First-principles data

PbZnSeTe [P3m1, No. 156] (on the lattice of PbCdSeTe) was studied in PBE (remark: without LO-TO splitting), where its maximum zone-center phonon frequency (no LO-TO splitting) equals 167 cm⁻¹.
ordered YIn<sub>0.5</sub>Ga<sub>0.5</sub>N<sub>2</sub> [R3m, No. 160] was studied in PET-OMat-S+D3(BJ) (machine-learned potential) (remark: without LO-TO splitting), where its maximum zone-center phonon frequency (no LO-TO splitting) equals 594 cm⁻¹.
Within PBE, ordered SnS<sub>0.5</sub>Se<sub>0.5</sub> [R-3m, No. 166] (-3% biaxial strain in the (10-10) plane) (remark: without LO-TO splitting) is found to have a maximum zone-center phonon frequency (no LO-TO splitting) of 184 cm⁻¹.
GaAl<sub>2</sub> [I4/mmm, No. 139] was studied in PET-OMAD-S (machine-learned potential) (remark: without LO-TO splitting), where its maximum zone-center phonon frequency (no LO-TO splitting) equals 280 cm⁻¹.